Computed values

CuGaLaNi (R3m)
functional: MS1
remark: doubtful: it includes the strain energy of another functional's geometry
ΔEf: -0.44 eV/atom

SnZr2 (I4/mmm)
functional: LDA
ΔEf: -0.50 eV/atom

VCr3 (Fm-3m)
functional: HSE
remark: doubtful: it includes the strain energy of another functional's geometry
ΔEf: 0.73 eV/atom

Sr2IrRhN2 (Pmmm)
functional: rMS-RPBEl
ΔEf: -0.38 eV/atom

Mg6LaTi (P4/mmm)
functional: PET-OMat-S (machine-learned potential)
remark: not the ground state
ΔEf: 0.06 eV/atom

AsCdPbSb (Cc)
functional: r²SCAN+rVV10
remark: doubtful: it includes the strain energy of another functional's geometry
ΔEf: 0.02 eV/atom

LaPtSb (P3m1)
functional: GGA-PBEsol
ΔEf: -1.16 eV/atom

ordered Ba0.5Sr0.5GaAl (P4mm)
functional: r²SCAN
ΔEf: -0.46 eV/atom

AgInSeTe (R3m)
functional: SG4
ΔEf: -0.21 eV/atom

ordered LiAlSi0.25Ge0.75 (P-43m)
functional: GGA-PBEsol
ΔEf: -0.28 eV/atom

HInSe (P-1)
functional: PET-MAD-S 1.6+D3(BJ) (machine-learned potential)
ΔEf: -0.41 eV/atom

S4SnTi (P222_1)
functional: GGA-PBEsol
ΔEf: -0.68 eV/atom

AgLiSe (Cmme)
functional: r²SCAN-L
ΔEf: -0.73 eV/atom

ordered Mg0.2Zn0.8S0.2Se0.8 (R3m)
functional: r²SCAN
ΔEf: -0.98 eV/atom

CaINSr (P6_3mc)
functional: GGA-PBEsol
ΔEf: -1.30 eV/atom

AuInSn (P4_2/mmc)
functional: optB86b-vdW
ΔEf: -0.19 eV/atom

Ca4MgSr (P4/mmm)
functional: HSE
ΔEf: -0.01 eV/atom

Mg3RuTi2 (P4/mmm)
functional: r²SCAN
ΔEf: -0.15 eV/atom

In2O5Pb2 (P4/mmm)
functional: GGA-PBEsol
ΔEf: -1.19 eV/atom

AlP3 (R-3m)
functional: optB88-vdW
remark: doubtful: it includes the strain energy of another functional's geometry
ΔEf: -0.26 eV/atom

Ag2Ru5 (I4/mmm)
functional: vdW-DF2
remark: doubtful: it includes the strain energy of another functional's geometry
ΔEf: 0.34 eV/atom

germanium dioxide (Fm-3m)
functional: MACE-MPA-0 (machine-learned potential)
ΔEf: -1.22 eV/atom
experiment: GeO2 (phase not stated): formation enthalpy -580 kJ/mol (298 K)

AlGeMn2 (I4mm)
functional: PET-OMat-S (machine-learned potential)
ΔEf: -0.19 eV/atom

AuCuEr2 (Fm-3m)
functional: r²SCAN
ΔEf: -0.80 eV/atom